With TM, we obtain for Ru₂FeAl (space group Fm3̄m) (-0.8% biaxial strain in the (110) plane) (remark: not the ground state) a mean density of states in a window of roughly ±0.2 eV centred on E_F of 0.644 states/eV per atom, an average v_F of 3.239 10⁵ m/s, an electron spin polarization in an energy window around E_F of 72.28 % and a largest on-site spin moment of 2.657 μ_B.

With OFR2, we obtain for NpNi2Si2 (space group I4/mmm) (remark: not the ground state) a mean density of states in a window of roughly ±0.2 eV centred on E_F of 1.163 states/eV per atom, an electron spin polarization in an energy window around E_F of 17.24 % and a largest on-site spin moment of 3.333 μ_B.

With r2SCAN, we obtain for In₃Ga₂AsSb₄ (space group R3m) a mean density of states in a window of roughly ±0.2 eV centred on E_F of 0.027 states/eV per atom.

Calculations on Ti2NbTe4 (space group C2/m) (+2.25% biaxial strain in the (001) plane) with r2SCAN yield a mean density of states in a window of roughly ±0.2 eV centred on E_F of 0.611 states/eV per atom, an electron spin polarization in an energy window around E_F of 36.70 % and a largest on-site spin moment of 0.791 μ_B.

With rSCAN, we obtain for Zr₂HgGa (space group P4/mmm) (on the lattice of Zr2HgAl) a mean density of states in a window of roughly ±0.2 eV centred on E_F of 0.691 states/eV per atom and an average v_F of 4.340 10⁵ m/s.

With HSE06, we obtain for AlB₂N₂Sb (space group Imm2) (remark: doubtful: it relaxed to a cell whose proportions differ from the given one's by over 8%) a mean density of states in a window of roughly ±0.2 eV centred on E_F of 0.167 states/eV per atom.

With PBEsol, we obtain for ZrTiV₃Ni (space group R3m) (on the lattice of ZrTiV3Ir) a mean density of states in a window of roughly ±0.2 eV centred on E_F of 1.089 states/eV per atom.

Calculations on RhCu3Ag2 (space group Amm2) with HISS yield a mean density of states in a window of roughly ±0.2 eV centred on E_F of 0.212 states/eV per atom.

Calculations on TiMoCN (space group R3m) with MS-PBEl yield a mean density of states in a window of roughly ±0.2 eV centred on E_F of 0.369 states/eV per atom and an average v_F of 5.497 10⁵ m/s.

With SCAN, we obtain for HfTiRhAg3 (space group P4mm) a mean density of states in a window of roughly ±0.2 eV centred on E_F of 0.452 states/eV per atom, an electron spin polarization in an energy window around E_F of 12.95 % and a largest on-site spin moment of 0.568 μ_B.

With N12, we obtain for AgHgAl₂O₄ (space group P6̄m2) a mean density of states in a window of roughly ±0.2 eV centred on E_F of 0.419 states/eV per atom.

With HSE06, we obtain for TiGe (space group P4/mmm) a mean density of states in a window of roughly ±0.2 eV centred on E_F of 0.394 states/eV per atom and an average v_F of 5.092 10⁵ m/s.

Calculations on ScRh₄Ga₃ (space group R3̄m) with vdW-DF-cx yield a mean density of states in a window of roughly ±0.2 eV centred on E_F of 0.328 states/eV per atom.

Calculations on DyCu₂Si₂ (space group I4/mmm) (-1% uniaxial strain along [001]) with PBEsol+SOC (remark: doubtful: the cells may be in different spin or electronic states, so their differences needn't come from the stated change) yield a mean density of states in a window of roughly ±0.2 eV centred on E_F of 1.590 states/eV per atom and a largest absolute orbital contribution to an atom's magnetic moment of 2.829 μ_B.

Calculations on Nb8Ru (space group I4/mmm) with vdW-DF-C09 yield a mean density of states in a window of roughly ±0.2 eV centred on E_F of 0.950 states/eV per atom.

With PBEsol, we obtain for Zr₃NbAl₂N₂ (space group P3m1) a mean density of states in a window of roughly ±0.2 eV centred on E_F of 0.468 states/eV per atom.

With r2SCAN+rVV10, we obtain for HfNi₂Ru₄Zn (space group Amm2) (-0.75% biaxial strain in the (001) plane) a mean density of states in a window of roughly ±0.2 eV centred on E_F of 0.868 states/eV per atom, a ΔE vs. the undeformed cell of 1.653 meV atom⁻¹ and an average in-plane stress (tensile positive) of -2.577 GPa.

Calculations on Ti₂MnRh₂PdGa₂ (space group P4̄m2) with AM05 yield a mean density of states in a window of roughly ±0.2 eV centred on E_F of 0.352 states/eV per atom.

Calculations on In₂AlP₃ (space group C2/m) (+1.5% biaxial strain in the (001) plane) with WC yield a mean density of states in a window of roughly ±0.2 eV centred on E_F of 0.320 states/eV per atom and an average in-plane stress (tensile positive) of 1.650 GPa.

Calculations on FrCrTe₂ (space group R3̄m) (on the lattice of FrCrSe2) with PBEsol+SOC yield a mean density of states in a window of roughly ±0.2 eV centred on E_F of 0.114 states/eV per atom, a largest on-site spin moment of 2.926 μ_B and a largest absolute orbital contribution to an atom's magnetic moment of 0.041 μ_B.

Calculations on CoPd₅ (space group P6̄m2) (+0.8% biaxial strain in the (0001) plane) with MVS yield a mean density of states in a window of roughly ±0.2 eV centred on E_F of 1.130 states/eV per atom, an electron spin polarization in an energy window around E_F of -72.17 % and a largest on-site spin moment of 2.252 μ_B.

Calculations on Sc₂PtGa (space group P4/mmm) with r2SCAN yield a mean density of states in a window of roughly ±0.2 eV centred on E_F of 0.404 states/eV per atom, an average v_F of 5.591 10⁵ m/s, a Hill-averaged Poisson ratio of 0.315, a v_L (polycrystal) of 4.617 km s⁻¹, a S-wave velocity of the polycrystalline material of 2.400 km s⁻¹ and a Debye temperature Θ_D from the average sound velocity of 303.7 K.

Calculations on 211 MAX phase Ti₂AlC (+1.5% biaxial strain in the (10-10) plane) with optPBE-vdW yield a mean density of states in a window of roughly ±0.2 eV centred on E_F of 0.365 states/eV per atom, a ΔE vs. the undeformed cell of 6.020 meV atom⁻¹ and an average in-plane stress (tensile positive) of 4.480 GPa.

Calculations on Y2CuZn4Ga3 (space group P-4m2) (+2% biaxial strain in the (100) plane) with MGGAC yield a mean density of states in a window of roughly ±0.2 eV centred on E_F of 0.346 states/eV per atom.